Calculated properties

With r²SCAN, we obtain for an extra N atom in amorphous Ru72B28 (in one cell, at the most stable site, with nearby atoms Ru 1.95, Ru 1.99, Ru 1.99, Ru 2.02, Ru 2.15 Å away) (remark: a most stable site has a host atom moved to another place, and a lower one may have been missed; a learned potential made the glass) a lowest of the three N vibrational frequencies with host atoms fixed of 456 cm⁻¹, a second-highest of the three vibrational frequencies of N in the frozen host of 538 cm⁻¹ and a N vib. freq. (highest of 3, fixed host) of 665 cm⁻¹.

With GGA-PBEsol, we obtain for wurtzite ZnO with Zr on 4.17% of the cation sites and compensating vacancies on 4.17% of the cation sites (stress-free, one quasi-random Zn44Zr2O48 cell) (remark: the same calculation in HSE06 missed its lab check) a calculated E_g (counting any defect levels) of 0.6 eV.

Calculations on a silicon vacancy close to the Si(001)/Al2O3 interface (4.6 Å into the Si from interface 2, the lower (001) face of Si against Al2O3, at a site bonded to 4 Si) with HSE06 (remark: one site in one model; this method missed its lab check) yield a Fermi-contact term A_iso for Si-29, atom of highest spin density, q = -1 of -349.9 MHz.

Calculations on a Si dangling bond (backed by two Si and one O) near the interface of HfO2/SiO2 on Si(001) (model 2) (0.5 Å into the Si from interface 1, the upper (001) face of Si against SiO2, total charge -1, reaction: Si-H + H in a bond of the channel → bare Si + H2) with HISS (remark: one path at one site in one model; the bonds that change differ from those named; an end point may not be fully relaxed; the reactants have a lower arrangement; the same calculation in HSE06 missed its lab check) yield a forward activation energy of 1.42 eV.

Calculations on gaseous MoPhCl5 (name: pentachloro(phenyl)molybdenum) with binary-encounter-Bethe (BEB) theory on G0W0 levels//ωB97X-D3(BJ) (remark: not checked against measurements) yield a total electron impact ionisation cross-section at 10 eV of 0.154 Å², a total electron impact ionisation cross-section at 12 eV of 1.61 Å², a total electron impact ionisation cross-section at 15 eV of 6.23 Å², a total electron impact ionisation cross-section at 20 eV of 14.9 Å², a total electron impact ionisation cross-section at 30 eV of 26.4 Å² and a total electron impact ionisation cross-section at 50 eV of 35.2 Å².

With PBEsol + non-self-consistent spin-orbit coupling on rescaled r²SCAN geometries, we obtain for an isolated 0.48 nm thick (110) slab of ZrSi2 [#63] (8 atomic planes thick, silicon outermost on each side, initially 0.37 Å from the silicon plane beneath, conduction along [1-10] at 300 K) (remark: not checked against measurements; partly reconstructed from the ideal cut) a Sharvin conductance per unit width of 1.76 G₀/nm, an area-specific ballistic conductance G_bal/A of 0.288 ×10¹⁵ S/m², a ballistic G/A as a fraction of the bulk value of 1.19 and a CRTA conductivity divided by the bulk value at identical τ of 1.15.

Calculations on the bimolecular gas-phase exchange PtF6 + SiH2Cl2 → PtClF5 + SiH2ClF with transition-state theory with Eckart tunneling on PW6B95-D3(BJ)//ωB97X-D3(BJ) (remark: not checked against measurements; in ωB97M-V at 300 °C it's limited by collisions, so only an upper bound; a lower saddle may exist; overstated, as the saddle lies below the reactants; strong spin-orbit coupling is left out) yield a log10 k_HPL at 100 °C (k in cm³/molecule/s) of -9.6, a log10 k_HPL at 200 °C (k in cm³/molecule/s) of -9.5, a log10 k_HPL at 300 °C (k in cm³/molecule/s) of -9.5 and a log10 k_HPL at 400 °C (k in cm³/molecule/s) of -9.7.

Calculations on an Y_Zr-v_O pair in monoclinic ZrO2 (charge 0, spin 1/2, on the O site with 3 Zr at a mean 2.09 Å, about C1 symmetry, nucleus: O with 4 Zr at 2.09 to 2.27 Å, 4.99 Å from the atom with the most spin) with PBEsol on HSE06 geometries yield a ¹⁷O Fermi contact term of -6.13 MHz, an electron–nuclear dipolar coupling constant T for ¹⁷O (A∥ = A_iso + 2T) of -1.43 MHz, a ¹⁷O quadrupolar coupling constant C_Q of -0.72 MHz and a spin density integrated over the atom's Voronoi cell of 0.011 electrons.

With G0W0@ωB97X-D3(BJ)//ωB97X-D3(BJ), we obtain for gaseous Hf(NMe2)3(OH) (name: tris(dimethylamido)(hydroxo)hafnium) (remark: not checked against measurements) a binding energy of occupied level 1, counted from the highest, with levels of like energy grouped of 8.1 eV, a binding energy of occupied level 2, counted from the highest, with levels of like energy grouped of 10.7 eV, a binding energy of occupied level 3, counted from the highest, with levels of like energy grouped of 11.0 eV, a binding energy of occupied level 4, counted from the highest, with levels of like energy grouped of 11.6 eV, a binding energy of occupied level 5, counted from the highest, with levels of like energy grouped of 12.8 eV and a binding energy of occupied level 6, counted from the highest, with levels of like energy grouped of 13.6 eV.

Calculations on an O atom (of a hydroxyl; neighbours Ga at 1.88 Å (which has 4 O), Ga at 1.92 Å (4 O); H at 0.976 Å; 0.98 Å from the defect) at an O vacancy holding two H (charge +2; as one H on metal and a hydroxyl; the missing O was bonded to 3 Ga; nearest metals Ga at 1.8 Å, Ga at 1.9 Å, Ga at 2.3 Å, Ga at 3.0 Å and Ga at 3.7 Å) in glassy Ga2O3 with HSE06 ΔSCF on r²SCAN geometries (remark: a learned potential made the glass; without the cell's charged background, about 0.2 eV higher per unit of positive charge) yield an O 1s core-level shift (CLS) from the mean O binding energy in the pristine film of 2.11 eV.

Calculations on the point defect Mn_Zn in ZnTe (Δμ_i = 0 for all elements, relative to the elemental phases) with HSE06 (remark: a hybrid suits this metal reservoir poorly; not checked against measurements) yield a midgap formation energy of -0.61 eV, a most stable charge state with the Fermi level at midgap of 0.00 e and a ΔE_f(q = 0) with the Fermi energy at the VBM of -0.61 eV.

With HSE06, we obtain for the point defect Pd_Al in AlN (charge -2, spin 1/2, about Cs symmetry, nucleus: N with 4 Al at 1.89 to 1.91 Å, 3.15 Å from the atom with the most spin) a ¹⁴N HFC principal value A_ii (lowest in magnitude) of 6.89 MHz, a principal component of A(¹⁴N) with the second-largest magnitude of 6.90 MHz, a ¹⁴N HFC tensor principal value of greatest magnitude of 10.4 MHz and a core contribution to A_iso(¹⁴N) of -0.94 MHz.

Calculations on SiH3SiHSiH2(ads) → SiH2SiH(ads) + SiH3(ads) on mixed-terminated (Co/Si) CoSi2(110) with RPBE//rev-vdW-DF2 (remark: not checked against measurements) yield a reaction energy at infinite separation of the adsorbed species of -0.83 eV.

Calculations on an N atom (bonded to 1 H at 1.01 Å and 2 Si at 1.70 to 1.74 Å; 5.1 Å from the defect's centre; 2.9 Å into the amorphous Si3N4 from the other interface) at an N vacancy (charge -3; 5.8 Å into the amorphous Si3N4 from the interface) in a stack of SiO2 with an underlying Si3N4 layer with HSE06 (remark: one small model of the interface; atoms move off their sites; a lower structure may be missing) yield an IAO partial charge on N in the ground state of -1.03 e.

Calculations on the aqueous-phase ligand substitution [In(C5H7O2)(H2O)4]²⁺ + C5H7O2⁻ → [In(C5H7O2)2(H2O)2]⁺ + 2 H2O (ligand, in any protonation state: acetylacetonate) with ωB97M-V/SMD//B3LYP-D4 with no outer waters (remark: this method missed its lab check; the method's mean absolute error on like measurements is 9.3 log units; a structure keeps a stray imaginary mode) yield a log10 K_assoc at T = 25 °C of 17.5 and a Δ_rG° at 25 °C of -99.9 kJ/mol.

With HSE06, we obtain for F on O's site next to P on Si's site in ZrSiO4 [I41/amd] (in its lowest form at each charge) (remark: not checked against measurements) a relaxation volume of the defect with charge 0 of 2.3 Å3, a biaxial strain coefficient of the formation energy, (001) plane, tensile strain positive, charge state q = 0 of 9 meV/%, a rate of change of the formation energy with uniaxial-stress tensile strain along [100], q = 0, lowest value over orientations of -11 meV/% and a dE_f/dε for uniaxial stress ∥ [100] (ε > 0 in tension, q = 0, max. over orientations) of 20 meV/%.